First-principles data

Compound	Symmetry	Case	Functional	Remark	Work function [eV]
(100) HfWO4 surface	P4/nmm	slab thickness = 7.1 Å	DFT (LDA)	doubtful: the cells may differ in a second way, such as a distortion that only some of them made, so their differences needn't come from the stated change	3.8
(110) Fe2NiAs surface	I-4	slab thickness = 12.9 Å	DFT (PBEsol)	-	4.6
TiAuZn2	F-43m	(110) surface, 6.6 Å film	BEEF-vdW	-	4.6
TaNi2P2	-	(11-20) film, about 15 Å thick (on the ordered crystal's own axes), with Co for the outermost Ni	DFT (r2SCAN)	doubtful	4.6
(110) Ba4CuZn surface	P4/mmm	slab thickness = 11.3 Å	mBEEF	-	2.4
(110) Mg2Y6C surface	C2/m	slab thickness = 11.4 Å	DFT (r2SCAN)	-	3.8
V2Pt	Fmmm	(001) surface, 11.7 Å film	MGGAC	-	4.9
iron thiochromite (FeCr2S4)	C2/m	(010) surface, slab thickness = 7.8 Å	DFT (r2SCAN)	doubtful: the cell isn't fully relaxed	5.0